DFT results

- clean (110) surface of molybdenum, surface Mo atom (bonded to H and 10 Mo, and to Al of the adsorbate; level with the adsorbate-free surface's top heavy atom) beside the adsorbed product of the step AlHMe2 → AlMe2* + H*, surface coverage 0.89 nm⁻²: r²SCAN ΔSCF on r²SCAN+rVV10 geometries (remark: its lab check passed, but had no case like this; the product may have lower forms) Mo 3d5/2 binding energy (referenced to the Fermi level, calibrated to one measured line) 227.60 eV, XPS chemical shift of Mo 3d5/2 from the substrate component -0.29 eV, initial-state Mo 3d5/2 chemical shift referenced to the substrate signal -0.23 eV, final-state (screening) contribution to the Mo 3d5/2 binding energy shift from the substrate line -0.06 eV